DFT results

BaZrN2 [P4/nmm], at 16 GPa / r²SCAN (remark: doubtful) / total (electronic + ionic) dielectric constant: 22
LiLa2AuO2Te2 [P-4m2], +0.75% biaxial strain in the (001) plane / r²SCAN / total (electronic + ionic) dielectric constant: 21
Tl2ZnF4 [I4/mmm, tetragonal] / r²SCAN (remark: doubtful: two programs disagree under PBEsol) / total (electronic + ionic) dielectric constant: 34
BaCdO2 [R-3m, rhombohedral] / PBEsol / total (electronic + ionic) dielectric constant: 26